Q: What does r2SCAN+rVV10 give for C₁₂H₆CdF₂N₂O₄ in C2/c?
A: The field gradient Vzz (Cd) is -5.44 ×10²¹ V/m², the field gradient's asymmetry (Cd) is 0.04, the field gradient Vzz (N) is -7.23 ×10²¹ V/m², the field gradient's asymmetry (N) is 0.20, the quadrupole coupling size (N) is 3.57 MHz and the highest NQR line (N) is 2.86 MHz.

Task: estimate the DFT (r2SCAN) result for CaLaCuSi₃ in Fmmm.
Answer: field gradient Vzz (Ca) -0.03 ×10²¹ V/m², field gradient Vzz (La) 2.29 ×10²¹ V/m², field gradient's asymmetry (La) 0.31, quadrupole coupling size (La) 11.4 MHz, highest NQR line (La) 2.42 MHz and field gradient Vzz (Cu) 4.33 ×10²¹ V/m²

Q: What does r2SCAN+rVV10 give for C₁₂H₁₆CoN₂O₈ in Imm2?
A: The field gradient Vzz (Co) is -22.8 ×10²¹ V/m², the field gradient's asymmetry (Co) is 0.11, the quadrupole coupling size (Co) is 231 MHz and the highest NQR line (Co) is 49.5 MHz.

Q: What does r2SCAN+rVV10 give for CaIn₂SnCl₆ in R3?
A: The field gradient Vzz (Ca) is 0.60 ×10²¹ V/m², the field gradient's asymmetry (Ca) is 0.00, the quadrupole coupling size (Ca) is 0.595 MHz, the highest NQR line (Ca) is 0.128 MHz, the field gradient Vzz (Sn) is 0.70 ×10²¹ V/m² and the field gradient's asymmetry (Sn) is 0.00.

Task: estimate the DFT (r2SCAN) result for CrCo₂ in Cmcm.
Answer: field gradient Vzz (Cr) -1.18 ×10²¹ V/m², field gradient's asymmetry (Cr) 0.71, quadrupole coupling size (Cr) 4.28 MHz and highest NQR line (Cr) 2.31 MHz

Q: What does r2SCAN+rVV10 give for ZnInAlTe₄ in I4̄?
A: The field gradient Vzz (Zn) is 0.52 ×10²¹ V/m², the field gradient's asymmetry (Zn) is 0.00, the quadrupole coupling size (Zn) is 1.55 MHz, the highest NQR line (Zn) is 0.464 MHz, the field gradient Vzz (In) is -0.35 ×10²¹ V/m² and the field gradient's asymmetry (In) is 0.00.

Task: estimate the DFT (r2SCAN) result for Ac(HSO₄)₃ in P6₃.
Answer: field gradient Vzz (Ac) 5.08 ×10²¹ V/m², field gradient's asymmetry (Ac) 0.00, field gradient Vzz (H) 3.46 ×10²¹ V/m², field gradient's asymmetry (H) 0.14, quadrupole coupling size (H) 0.239 MHz and highest NQR line (H) 0.188 MHz

Q: What does r2SCAN+U+rVV10 give for Cs₃W₂OCl₁₀ in I4/mmm?
A: The field gradient Vzz (W) is 14.5 ×10²¹ V/m², the field gradient's asymmetry (W) is 0.59, the field gradient Vzz (O) is -2.47 ×10²¹ V/m², the field gradient's asymmetry (O) is 0.05, the quadrupole coupling size (O) is 1.53 MHz and the highest NQR line (O) is 0.459 MHz.